## TiMo5Ir2 (P-4m2)
hybrid DFT (HSE06) results
theoretical VBM–CBM gap: 0.00 eV